Simulation summary

DFT (PBEsol) gives the zinc–vacancy pair moving on the niobium sublattice in Nb in Im-3m, cubic (path: the lowest for long-range travel) (remark: an unconfirmed saddle; this method missed its lab check) a migration volume (positive if pressure raises the barrier) of 2.0 Å3. RPBE gives the germanium–vacancy pair moving on the copper sublattice in fcc Cu (path: the lowest for long-range travel) (remark: a rival form or path lies close; the same calculation in PBEsol missed its lab check) a migration volume (positive if pressure raises the barrier) of 2.1 Å3, a dE_m/dε for in-plane biaxial strain, (111) plane (ε > 0 in tension, min. over orientations) of -25 meV/%, a strain derivative of the migration barrier for biaxial strain in the (111) plane (tensile positive), maximum over orientations of -16 meV/%, a smallest signed change in migration barrier per unit tensile strain over all orientations, uniaxial stress along [100] of -50 meV/% and a maximum strain derivative of the migration barrier over orientations, uniaxial stress along [100] (tensile strain positive) of 20 meV/%. DFT (PBEsol) gives the silver–vacancy pair moving on the nickel sublattice in orthorhombic NiSi in Pnma, orthorhombic (path: the lowest for long-range travel) (remark: a rival form or path lies close; not checked against measurements) a migration volume (positive if pressure raises the barrier) of 5.0 Å3, a strain derivative of the migration barrier for biaxial strain in the (001) plane (tensile positive) of -30 meV/% and a strain coefficient of the migration energy under uniaxial tension along [100] of 7 meV/%. DFT (r2SCAN) gives Sn migration by the vacancy mechanism in rock-salt TiN in Fm-3m (path: the lowest for long-range travel, on Ti's site, paired with a vacancy of Ti) (remark: a rival form or path lies close; not checked against measurements) a migration volume (positive if pressure raises the barrier) of 6.9 Å3, a dE_m/dε for in-plane biaxial strain, (001) plane (ε > 0 in tension, min. over orientations) of -286 meV/%, a strain derivative of the migration barrier for biaxial strain in the (001) plane (tensile positive), maximum over orientations of -155 meV/%, a smallest signed change in migration barrier per unit tensile strain over all orientations, uniaxial stress along [100] of -117 meV/% and a maximum strain derivative of the migration barrier over orientations, uniaxial stress along [100] (tensile strain positive) of -10 meV/%.